Q: What does HISS give for a vacant O site near the interface of SiO2 on 4H-SiC (0001) and (000-1) (a-SiO2, 3.1 Å from interface 1 with the Si-terminated (0001) face of 4H-SiC) (remark: one site in one model; the same calculation in HSE06 missed its lab check)?
A: The transition level above valence band of 4H-SiC (+2/0) is 1.00 eV.